DFT results

## Al2AsSb (P-4m2, tetragonal)
PBEsol results
hole effective mass (harmonic mean over directions): 0.184 m_e
shear modulus (VRH average): 33.18 GPa
polycrystalline Young's modulus (Hill): 84.39 GPa
C11: 112.5 GPa
C12: 26.22 GPa

## β-SbO2, -1.5% strain applied along the [100] axis
PBEsol results
remark: without LO-TO splitting
maximum zone-center phonon frequency (no LO-TO splitting): 759 cm-1

## SnSb2S2Te2, sheet
HSE06@PBE results
remark: doubtful: the k-points may have missed a band edge, or a crossing of bands
IP: 5.15 eV

## HfSSe, nanosheet, biaxial in-plane strain ε = +2.4%
rSCAN results
remark: doubtful
IP: 6.46 eV

## strontium tantalum tin oxide (Sr2TaSnO6) (P4/mmm, tetragonal), at 5 GPa
PET-OMAD-S (machine-learned potential) results
cell volume per atom: 13.1 Å³ per atom

## chromium zirconium fluoride (CrZrF6) (Fm-3m, cubic)
r2SCAN results
electronic density of states near the Fermi level (within about 0.2 eV): 0.526 states/eV per atom
spin polarization near the Fermi level: 100 %
largest local spin magnetic moment μ_spin: 3.698 μ_B

## rhombohedral TiBaO3, under biaxial strain of -2% in the (0001) plane
PBE results
static k value: 36.4
measured: unstrained TiBaO3 (trigonal perovskite, R3m): static permittivity 500 (173 to 203 K, approximate, below 100 MHz)

## cryolite-type GdNa3Br6 (P2_1/c, monoclinic)
PBE+U results
calculated gap between occupied and unoccupied bands at the sampled k-points (may overestimate the band gap, reported as 0 below 0.1 eV): 4.11 eV